Simulation summary

compound  system  functional  remark  result
amorphous In-Ga oxide (In:Ga = 2:1)  O atom (of those within 4 Å) whose 1s level changes most at an O vacancy (charge 0)  r2SCAN with a full core hole  such values missed their lab check; a learned potential made the glass; some sites may ionize in a larger cell; some sites aren't minima in HSE06; some sites include a lasting rearrangement of the glass  O K-edge onset (σ = 0.25 Mb, 1 eV broadening, calibrated to expt. ZnO peak, avg. of 29 sites) 531.61 eV; O K-edge onset (σ = 0.25 Mb, 1 eV broadening, calibrated to expt. ZnO peak, min. of 29 sites) 530.94 eV; maximum O K-edge absorption onset over 29 sites (cross-section threshold 0.25 Mb, 1 eV broadening, calibrated to the measured ZnO peak) 532.77 eV; variability (1 SD) of the O K-edge absorption threshold across 29 sites 0.46 eV; site-averaged oxygen K-edge X-ray absorption onset for the 4 atoms bound to 2 indium and 1 gallium (taken at 0.25 Mb after 1 eV broadening and calibration to the experimental peak of ZnO) 531.25 eV; site-averaged oxygen K-edge X-ray absorption onset for the 6 atoms bound to 2 indium and 2 gallium (taken at 0.25 Mb after 1 eV broadening and calibration to the experimental peak of ZnO) 531.89 eV
InGaZnO₄ (amorphous, quench rate = 270 K/ps)  O atom (neighbours Zn at 1.87 Å (which has 3 O), Ga at 1.94 Å (5 O), In at 2.18 Å (6 O), Ga at 2.20 Å (5 O); 2.79 Å from the defect) at an O vacancy (charge +2; the missing O was bonded to 1 Ga and 2 Zn; nearest metals Zn at 2.2 Å, Zn at 2.4 Å, Ga at 2.5 Å, Ga at 2.7 Å and Ga at 2.7 Å), broadening of 1 eV, energy axis shifted so the ZnO peak matches experiment  r2SCAN with half a core hole  such values missed their lab check; a learned potential made the glass; includes a lasting rearrangement of the glass  O K-edge XANES onset energy at σ = 0.25 Mb 532.20 eV; intensity-weighted mean energy of the O K-edge absorption (528–548 eV) 538.71 eV; O K-edge XAS peak position (1st of 3 peaks) 536.5 eV; energy of the 2nd of 3 maxima in the oxygen K-edge X-ray absorption spectrum 538.6 eV; O K-edge absorption peak energy (3rd of 3 peaks) 541.8 eV
amorphous indium gallium zinc oxide with an atomic ratio of In:Ga:Zn = 3:2:1  O atom (neighbours Ga at 1.90 Å (which has 4 O), Ga at 1.93 Å (4 O), Ga at 2.21 Å (5 O), In at 2.22 Å (6 O)), quenched sample no. 4, free of defects, convolved with a 1 eV broadening function, energies calibrated on the observed peak of ZnO  r2SCAN with a full core hole  such values missed their lab check; a learned potential made the glass  O K-edge XANES onset energy at σ = 0.25 Mb 532.64 eV; intensity-weighted mean energy of the O K-edge absorption (528–548 eV) 538.65 eV; O K-edge XAS peak position (1st of 2 peaks) 534.6 eV; energy of the 2nd of 2 maxima in the oxygen K-edge X-ray absorption spectrum 540.9 eV
Ga-Zn-O in the amorphous phase (Ga:Zn at. ratio 1:1)  O atom (of a hydroxyl; neighbours Ga at 1.88 Å (which has 5 O), Zn at 2.12 Å (4 O); H at 0.970 Å; 0.97 Å from the defect) at interstitial H (charge +1; as a hydroxyl; nearest metals Ga at 2.4 Å, Zn at 2.7 Å, Ga at 2.8 Å, Zn at 2.8 Å and Ga at 3.4 Å), broadening of 1 eV, energy axis shifted so the ZnO peak matches experiment  r2SCAN with a full core hole  such values missed their lab check; a learned potential made the glass  O K-edge XANES onset energy at σ = 0.25 Mb 533.84 eV; intensity-weighted mean energy of the O K-edge absorption (528–548 eV) 539.20 eV; O K-edge XAS peak position (1st of 2 peaks) 536.3 eV; energy of the 2nd of 2 maxima in the oxygen K-edge X-ray absorption spectrum 540.4 eV
amorphous indium gallium zinc oxide with an atomic ratio of In:Ga:Zn = 2:1:3  O atom (neighbours Ga at 1.89 Å (which has 4 O), Zn at 1.96 Å (4 O), Zn at 2.07 Å (4 O), In at 2.38 Å (3 O); 3.18 Å from the defect) at an O vacancy (charge 0; the missing O was bonded to 2 In and 2 Zn; nearest metals In at 1.6 Å, Zn at 1.8 Å, In at 2.3 Å, Zn at 2.5 Å and Zn at 3.4 Å), broadening of 1 eV, energy axis shifted so the ZnO peak matches experiment  r2SCAN with half a core hole  such values missed their lab check; a learned potential made the glass  O K-edge XANES onset energy at σ = 0.25 Mb 531.60 eV; intensity-weighted mean energy of the O K-edge absorption (528–548 eV) 538.68 eV; O K-edge XAS peak position (1st of 3 peaks) 536.2 eV; energy of the 2nd of 3 maxima in the oxygen K-edge X-ray absorption spectrum 539.3 eV; O K-edge absorption peak energy (3rd of 3 peaks) 546.2 eV
amorphous In-Ga oxide (In:Ga = 1:2)  O atom (neighbours Ga at 2.11 Å (which has 5 O), In at 2.18 Å (6 O), In at 2.18 Å (6 O), In at 2.31 Å (5 O)), defect-free, quenched sample 2, 1 eV broadening, energy scale calibrated to ZnO's measured peak  LAK with a full core hole on r2SCAN geometries  such values missed their lab check; a learned potential made the glass  O K-edge XANES onset energy at σ = 0.25 Mb 531.33 eV; intensity-weighted mean energy of the O K-edge absorption (528–548 eV) 538.08 eV; O K-edge XAS peak position (1st of 3 peaks) 533.6 eV; energy of the 2nd of 3 maxima in the oxygen K-edge X-ray absorption spectrum 538.4 eV; O K-edge absorption peak energy (3rd of 3 peaks) 545.8 eV
amorphous In-Zn oxide (In:Zn = 1:2)  O atom (neighbours Zn at 1.91 Å (which has 4 O), Zn at 1.98 Å (5 O), In at 2.07 Å (6 O), Zn at 2.12 Å (5 O)), defect-free, quenched sample 2, 1 eV broadening, energy scale calibrated to ZnO's measured peak  LAK with a full core hole on r2SCAN geometries  such values missed their lab check; a learned potential made the glass  O K-edge XANES onset energy at σ = 0.25 Mb 532.06 eV; intensity-weighted mean energy of the O K-edge absorption (528–548 eV) 538.62 eV; O K-edge XAS peak position (1st of 3 peaks) 533.7 eV; energy of the 2nd of 3 maxima in the oxygen K-edge X-ray absorption spectrum 537.2 eV; O K-edge absorption peak energy (3rd of 3 peaks) 539.3 eV
amorphous indium gallium zinc oxide with an atomic ratio of In:Ga:Zn = 2:3:1  O atom (neighbours Ga at 1.83 Å (which has 4 O), Ga at 1.94 Å (5 O), Zn at 2.25 Å (5 O), In at 2.38 Å (6 O); 2.39 Å from the defect) at an O vacancy (charge +2; the missing O was bonded to 2 Ga and 1 Zn; nearest metals Zn at 1.6 Å, Ga at 2.4 Å, Ga at 2.7 Å, Zn at 3.5 Å and Ga at 3.5 Å), broadening of 1 eV, energy axis shifted so the ZnO peak matches experiment  r2SCAN with a full core hole  such values missed their lab check; a learned potential made the glass  O K-edge XANES onset energy at σ = 0.25 Mb 532.25 eV; intensity-weighted mean energy of the O K-edge absorption (528–548 eV) 538.60 eV; O K-edge XAS peak position (1st of 3 peaks) 534.5 eV; energy of the 2nd of 3 maxima in the oxygen K-edge X-ray absorption spectrum 537.4 eV; O K-edge absorption peak energy (3rd of 3 peaks) 544.1 eV